Calculated properties

crystal, case, theory, remark, result
SiH3N(CH3)2* → N(CH3)2* + SiH3* on tetragonal MoSi2(112) (Si-terminated) with 1.8 C6H6/nm² preadsorbed, 1.65 nm² of surface per periodic cell, optB88-vdW//rev-vdW-DF2, "the same calculation in rev-vdW-DF2 missed its lab check on clean surfaces' barriers; an adsorbed state may be short-lived; the barrier may be too high, as the path starts above the reactants' lowest state; the surface itself rearranges", activation barrier relative to the adsorbed reactant 1.17 eV
the reaction Rh(hfac)(CO)2* → Rh(CF3C(O)CC(CF3)O)(CO)2* + H* on Rh(111) precovered with 15.9 Zn per nm², "1.57 nm² cell, hfac: hexafluoroacetylacetonate", r²SCAN+rVV10//rev-vdW-DF2, "the same calculation in rev-vdW-DF2 missed its lab check on clean surfaces' barriers; the barrier may be too high, as the path starts above the reactants' lowest state; the slab's lower magnetic state isn't used", activation barrier relative to the adsorbed reactant 2.69 eV; E_TS − E(gas-phase reactant) 1.12 eV; difference in gas-referenced transition-state energy between the covered and clean surfaces (covered − clean) 3.90 eV
splitting of Pt(CH3)2(CO)* into co-products Pt(CH3)(CO)* and CH3* on the (111) face of platinum, -, rev-vdW-DF2, this method missed its lab check, activation barrier relative to the adsorbed reactant 0.50 eV
reaction Ru(CH2CHCHCH2)(PhEt)* → Ru(CH2CHCCH2)(PhEt)* + H* on Ru(10-15) precovered with 11.8 H per nm², "1.69 nm² cell, PhEt: ethylbenzene", rev-vdW-DF2, "this method missed its lab check on clean surfaces' barriers; an adsorbate's ring lies on the surface, and has nearly left its metal", activation barrier relative to the adsorbed reactant 0.80 eV
the reaction CCOH* → CCO* + H* on Al/Ru-terminated RuAl(110), -, r²SCAN+rVV10//rev-vdW-DF2, the same calculation in rev-vdW-DF2 missed its lab check; the slab's lower magnetic state isn't used, activation barrier relative to the adsorbed reactant 0.95 eV
surface reaction SiH2I2_ad → SiH2I_ad + I_ad on Si-terminated CoSi2(111) in the presence of 9.0 coadsorbed Cl per nm², 1.12 nm² of surface per periodic cell, rev-vdW-DF2, "this method missed its lab check on clean surfaces' barriers; the surface itself rearranges; may include a further rebuilding of the surface; only an estimate, as no saddle converged", activation barrier relative to the adsorbed reactant 2.72 eV; E_TS − E(gas-phase reactant) 2.34 eV; difference in gas-referenced transition-state energy between the covered and clean surfaces (covered − clean) 2.53 eV
reaction AlH3(N(CH3)3)* → AlH3* + N(CH3)3* on Al/Ni-terminated NiAl(110) precovered with 1.2 iPr-amd per nm², "1.64 nm² cell, iPr-amd: N,N'-diisopropylacetamidinate", rev-vdW-DF2, "this method missed its lab check on clean surfaces' barriers; only an estimate, as no saddle converged", activation barrier relative to the adsorbed reactant 0.81 eV; E_TS − E(gas-phase reactant) -0.82 eV
the reaction Ir(acac)3* → Ir(acac)2* + acac* on Ir(111) precovered with 11.2 Al per nm², "1.61 nm² cell, acac: acetylacetonate", optB88-vdW//rev-vdW-DF2, "the same calculation in rev-vdW-DF2 missed its lab check on clean surfaces' barriers; the surface itself rearranges; the layer rearranges into a higher form than its reference, and a lower one may exist; the search may have missed a lower arrangement of the layer; DFT didn't follow the whole path", activation barrier relative to the adsorbed reactant 0.41 eV; E_TS − E(gas-phase reactant) -3.44 eV
the reaction Cu(cyclo[CCH2CH2CHCHCH2CH2CH])* → Cu* + cyclo[CCH2CH2CHCHCH2CH2CH]* on Al/Cu-terminated θ-CuAl2(101), -, RPBE//rev-vdW-DF2, the saddle has no imaginary mode on a rigid slab; the saddle is mainly another motion than the bond's breaking, activation barrier relative to the adsorbed reactant 0.26 eV
HfNBr* → HfBr* + N* on the Hf/N-terminated HfN(100) surface, -, rev-vdW-DF2, this method missed its lab check, activation barrier relative to the adsorbed reactant 3.33 eV
surface reaction Ta(CH3)3Cl2_ad → Ta(CH2)(CH3)2Cl2_ad + H_ad on Al-terminated Al3Ta(110) in the presence of 17.9 coadsorbed Ta per nm², 1.4 nm² of surface per periodic cell, optB88-vdW//rev-vdW-DF2, the same calculation in rev-vdW-DF2 missed its lab check on clean surfaces' barriers; it may split as it lands, activation barrier relative to the adsorbed reactant 0.28 eV
reaction ZrF3* → ZrF2* + F* on Si-terminated ZrSi2(021) (axes c < a < b), -, rev-vdW-DF2, this method missed its lab check, activation barrier relative to the adsorbed reactant 0.96 eV
reaction SiH3CH3* → CH3* + SiH3* on Si-terminated PtSi(011) (axes b < a < c) precovered with 17.7 Pt per nm², 1.58 nm² of surface per periodic cell, rev-vdW-DF2, "this method missed its lab check on clean surfaces' barriers; an adsorbed state may be short-lived; it may split as it lands; only an estimate, as no saddle converged", activation barrier relative to the adsorbed reactant 0.56 eV
decomposition of adsorbed CH3OH to adsorbed CH3 and adsorbed OH on Mo(110) with 8.9 preadsorbed Cl atoms per nm², 1.12 nm² of surface per periodic cell, r²SCAN+rVV10//rev-vdW-DF2, "the same calculation in rev-vdW-DF2 missed its lab check on clean surfaces' barriers; the layer rearranges into a higher form than its reference, and a lower one may exist", "activation barrier relative to the adsorbed reactant 1.49 eV; reverse barrier height, E_b,rev, from products at infinite separation on the surface 2.11 eV; E_TS − E(gas-phase reactant) 1.25 eV"
the reaction Al(N(CH3)2)2F* → Al(N(CH3)2)F* + N(CH3)2* on Al-terminated D023-ZrAl3(110), -, optB88-vdW//rev-vdW-DF2, the same calculation in rev-vdW-DF2 missed its lab check, activation barrier relative to the adsorbed reactant 0.84 eV; E_TS − E(gas-phase reactant) -2.27 eV
reaction Al(C2H5)3* → Al(C2H5)2* + C2H5* on Al/Sc-terminated Al3Sc(111) precovered with 2.5 Me-amd per nm², "2.03 nm² cell, Me-amd: N,N'-dimethylacetamidinate", optB88-vdW//rev-vdW-DF2, "the same calculation in rev-vdW-DF2 missed its lab check on clean surfaces' barriers; the layer rearranges into a higher form than its reference, and a lower one may exist", activation barrier relative to the adsorbed reactant 0.92 eV; E_TS − E(gas-phase reactant) -0.18 eV